LiAgSb (F-43m, #216) by r2SCAN → net magnetic moment μ 0.0 μB per atom
Y2O2Te (I4/mmm, #139) by r2SCAN → ΔEf -3.3 eV/atom
Th(CN2)2 (Fddd, #70) by r2SCAN → shear elastic modulus 47 GPa, elastic modulus 125 GPa
BaGa2Al2Se7 (Pmn21) by r2SCAN → ΔEf -1.2 eV/atom